* interfacial Se_Si in the graded model of SiO₂ on Si(001), incorporated dose: 1.69x10^14 at/cm2: DFT-r2SCAN (remark: another sort of site lies lower; energies inside the oxide are probably several eV too high; a lone dopant may differ; an idealized interface; this method failed its lab check) energy difference ΔE (Si site in the bulk-like region of SiO₂ minus main interfacial site) 8.11 eV, energy difference ΔE (O site in the bulk-like region of SiO₂ minus main interfacial site) -0.86 eV
* S in place of Ge or Si at the interface of Ge on Si(110), 1.59×10¹⁴ per cm²: DFT-r2SCAN energy on the substitutional site in the interior of Si relative to the main interface site 0.19 eV, energy difference, interstitial in the Si interior minus principal interface site 0.13 eV, substitutional impurity energy in the fifth atomic plane of silicon, referenced to the principal interfacial site 0.20 eV, energy change on moving the impurity from the main interface site to a substitutional site in the third atomic layer of Si 0.20 eV, energy on the substitutional site in the first atomic layer of Si relative to the main interface site 0.14 eV, energy on the substitutional site in the first atomic layer of Ge relative to the main interface site 0.00 eV
* carbon replacing silicon at the interface between TiSi(101) and Si(001), incorporated dose: 1.69x10^14 at/cm2: DFT-HSE06 (remark: another sort of site lies lower; a lone dopant may differ; an idealized interface; the same calculation in r2SCAN failed its lab check) energy on the substitutional site in the interior of Si relative to the main interface site 0.20 eV, energy change on moving the impurity from the main interface site to a substitutional site in the third atomic layer of Si 0.14 eV, energy at the substitutional site in the second Si atomic layer relative to the main interface site 0.00 eV, ΔE (main interface site → interfacial interstitial site) -0.50 eV, energy difference ΔE (Si site in the bulk-like region of TiSi minus main interfacial site) 0.77 eV
* W in place of Ti at the interface of TiN(001) on In0.5Ga0.5As(001), 1.44×10¹⁴ per cm²: DFT-HSE06 (remark: the contact is strongly strained; an idealized interface; the same calculation in r2SCAN failed its lab check on Si and Ge) ΔE vs. main interface site (Ti site, TiN atomic layer 1) 0.00 eV, energy difference ΔE (Ti site in the bulk-like region of TiN minus main interfacial site) 0.47 eV
* interstitial Na atom at the GaP-on-Si(001) interface, incorporated dose: 1.69x10^14 at/cm2: DFT-HSE06 energy difference, interstitial in the Si interior minus principal interface site -0.01 eV, ΔE (main interface site → interfacial interstitial site) 0.00 eV, interstitial site energy in the bulk-like region of GaP, referenced to the main interfacial site 0.24 eV
* P in place of Si at the interface of SiO2 on Si(110), abrupt model, 1.59×10¹⁴ per cm²: DFT-r2SCAN (remark: a nearly equal site gives another shift; energies inside the oxide are probably several eV too high; an idealized interface; this method failed its lab check) energy difference ΔE (O site in the bulk-like region of SiO₂ minus main interfacial site) 0.95 eV
* P in place of Ge or Si at the interface of Si0.5Ge0.5 on Ge(001), 1.55×10¹⁴ per cm²: DFT-r2SCAN (remark: the alloy is an ordered stand-in) energy on the substitutional site in the interior of Ge relative to the main interface site 0.22 eV, relative energy ΔE (Ge site, Ge atomic layer 6, main interface site = 0) 0.22 eV, energy change on moving the impurity from the main interface site to a substitutional site in the third atomic layer of Ge 0.20 eV, energy on the substitutional site in the first atomic layer of Ge relative to the main interface site 0.11 eV, ΔE vs. main interface site (Ge site, Si₀.₅Ge₀.₅ atomic layer 1) 0.08 eV, energy difference ΔE (Si site in the 2nd Si₀.₅Ge₀.₅ atomic plane minus main interfacial site) 0.07 eV
* B in place of Si at the interface of SiO2 on Si(001), model with a dimer, 1.69×10¹⁴ per cm²: DFT-r2SCAN (remark: energies inside the insulator are largely the cost of charging the slab; an idealized interface; this method failed its lab check) energy on the substitutional site in the interior of Si relative to the main interface site 0.21 eV, relative energy ΔE (Si site, Si atomic layer 6, main interface site = 0) 0.22 eV, energy change on moving the impurity from the main interface site to a substitutional site in the third atomic layer of Si 0.29 eV, energy at the substitutional site in the second Si atomic layer relative to the main interface site 0.00 eV, energy on the substitutional site in the first atomic layer of Si relative to the main interface site 0.59 eV, energy difference ΔE (Si site in the bulk-like region of SiO₂ minus main interfacial site) 2.96 eV
* NiSi₀.₅Ge₀.₅(10-1) contact on Si₀.₅Ge₀.₅(111) with As at the Ge or Si site of the interface, incorporated dose: 1.88x10^14 at/cm2: DFT-r2SCAN (remark: an idealized interface; this method failed its lab check) ΔE vs. main interface site (Si site, NiSi₀.₅Ge₀.₅ atomic layer 1) 0.48 eV, energy difference ΔE (Ge site in the bulk-like region of NiSi₀.₅Ge₀.₅ minus main interfacial site) 0.63 eV
* Nb in place of Ti at the interface of TiSi(111) on Si(001), 1.12×10¹⁴ per cm²: DFT-r2SCAN (remark: an idealized interface; this method failed its lab check) energy difference, interstitial in the Si interior minus principal interface site 3.73 eV, energy difference ΔE (Ti site in the 2nd TiSi atomic plane minus main interfacial site) 0.00 eV, energy relative to the main interface site (Ti site, third atomic layer of TiSi) 0.13 eV, energy difference ΔE (Ti site in the bulk-like region of TiSi minus main interfacial site) 0.09 eV
* NiSi₀.₅Ge₀.₅(010) contact on Si₀.₅Ge₀.₅(001) with Al at the Ge or Si site of the interface, incorporated dose: 1.62x10^14 at/cm2: DFT-r2SCAN (remark: an idealized interface; this method failed its lab check) energy difference ΔE (Si site in the 2nd NiSi₀.₅Ge₀.₅ atomic plane minus main interfacial site) 0.36 eV, energy relative to the main interface site (Ge site, third atomic layer of NiSi₀.₅Ge₀.₅) 0.00 eV, energy relative to the main interface site (Si site, third atomic layer of NiSi₀.₅Ge₀.₅) 0.27 eV, energy difference ΔE (Ge site in the bulk-like region of NiSi₀.₅Ge₀.₅ minus main interfacial site) 0.01 eV
* S_Si at the C54-TiSi₂(010)/Si(001) interface, incorporated dose: 1.35x10^14 at/cm2: DFT-r2SCAN (remark: the contact is strongly strained; an idealized interface; this method failed its lab check) relative energy of the substitutional impurity on the Si site in the third atomic layer of C54-TiSi₂, referenced to the main interface site 0.58 eV, segregation-profile energy at the Si site in the bulk-like region of C54-TiSi₂, zero at the main interface site 0.79 eV
* Au(001)/InP(001) interface with Si on the In site, incorporated dose: 1.43x10^14 at/cm2: DFT-HSE06 (remark: a nearly equal site gives another shift; an idealized interface; the same calculation in r2SCAN failed its lab check on Si and Ge) energy difference ΔE (In site in the bulk-like region of InP minus main interfacial site) 0.71 eV, energy relative to the main interface site (In site, third atomic layer of InP) 0.00 eV, ΔE vs. main interface site (In site, InP atomic layer 1) 0.13 eV
* interfacial Ge occupying Al or Ga lattice sites in the Al₀.₂₅Ga₀.₇₅N/GaN(0001) heterostructure, incorporated dose: 2.85x10^14 at/cm2: DFT-r2SCAN energy difference ΔE (Ga site in the bulk-like region of GaN minus main interfacial site) -0.04 eV, E(Ga site, 5th atomic layer of GaN) − E(main interface site) -0.02 eV, energy relative to the main interface site (Ga site, third atomic layer of GaN) 0.00 eV, ΔE vs. main interface site (Ga site, GaN atomic layer 1) 0.02 eV, energy difference ΔE (Al site in the 2nd Al₀.₂₅Ga₀.₇₅N atomic plane minus main interfacial site) 0.02 eV, energy difference ΔE (Ga site in the bulk-like region of Al₀.₂₅Ga₀.₇₅N minus main interfacial site) 0.15 eV
* interstitial Li at the SiO₂/Si(001) interface, graded model, incorporated dose: 1.69x10^14 at/cm2: DFT-r2SCAN (remark: energies inside the insulator are largely the cost of charging the slab; a lone dopant may differ; an idealized interface; this method failed its lab check) energy difference, interstitial in the Si interior minus principal interface site 1.10 eV, ΔE (main interface site → interfacial interstitial site) 0.00 eV, interstitial site energy in the bulk-like region of SiO₂, referenced to the main interfacial site 1.59 eV
* Co dopant on the interfacial Ni site of the NiGe(001)/Ge(001) contact, incorporated dose: 1.03x10^14 at/cm2: DFT-r2SCAN (remark: the contact is strongly strained; an idealized interface; this method failed its lab check) energy on the substitutional site in the interior of Ge relative to the main interface site 1.92 eV, relative energy for Ni-site substitution in the fourth NiGe atomic layer (main interface site = 0) 0.12 eV, E(Ni site, 5th atomic layer of NiGe) − E(main interface site) 0.00 eV, energy difference ΔE (Ni site in the bulk-like region of NiGe minus main interfacial site) 0.07 eV